Calculated properties

Al$_{3}$Ru$_{5}$ (P$\bar{6}$m2) by PET-OMAD-S (machine-learned potential) → G$_{VRH}$ 42.49 GPa, aggregate Young's modulus Y (VRH) 118.0 GPa, elastic stiffness c11 367.7 GPa, elastic stiffness c12 123.9 GPa, elastic stiffness c13 99.59 GPa, elastic stiffness c33 239.3 GPa
Cu$_{3}$In$_{2}$O$_{6}$Sc (C2/m) by DFT (PBEsol) → G$_{VRH}$ 37.73 GPa, aggregate Young's modulus Y (VRH) 103.7 GPa, Poisson's ratio (Voigt–Reuss–Hill average) 0.374, isotropic aggregate V$_{P}$ 5.673 km/s, polycrystalline transverse sound velocity 2.544 km/s